Computed values

crystal; space group; case; theory; result
BeCd₄Zn₃Te₈; Pm, monoclinic; +2% biaxial strain in the (100) plane; DFT (r2SCAN); harmonic mean of the directional hole effective masses 0.327 m_e
Ta₂Nb₄AsP₅; Cm, monoclinic; -0.5% uniaxial strain along [001]; DFT (PBE); "length of lattice vector a 11.97 Å; lattice constant b 3.359 Å; unit-cell edge length c 10.08 Å; density ρ 8.227 g/cm3; avg. NN distance r_NN 2.545 Å; minimum distance from P to its nearest neighbors 2.535 Å"